First-principles data

- FrMnInF6 (Imma): r2SCAN+U E above hull 0.0 meV atom⁻¹, mass density 5.07 g cm⁻³, formation energy per atom including spin-orbit coupling -2.946 eV atom⁻¹